First-principles data

[PBEsol on HSE06 geometries] c-Si, Bi_{Si}-V_{Si} complex, charge 0, spin 1/2, about Cs symmetry, nucleus: Si with 3 Si at 2.34 to 2.36 Å, with the most spin, mean of 2 alike (remark: the ground state is unsure; may be spin-contaminated; the isotropic part lacks core polarization): Si-29 contact hyperfine constant = -187 MHz, anisotropic HF interaction constant b for ²⁹Si (defined by A∥ = a + 2b) = -28.2 MHz
[PBEsol on HSE06 geometries] 4H-SiC (P63mc), Mg on Si's site next to vanadium (V, which isn't a vacancy) on Si's site, 4H polytype, charge -2, spin 1/2, on the quasi-cubic site of Si and the quasi-cubic site of Si, about C1 symmetry, nucleus: Si with 4 C at 1.81 to 1.91 Å, 3.1 Å from the atom with the most spin (remark: the isotropic part lacks core polarization): Si-29 contact hyperfine constant = -40.2 MHz, anisotropic HF interaction constant b for ²⁹Si (defined by A∥ = a + 2b) = -1.54 MHz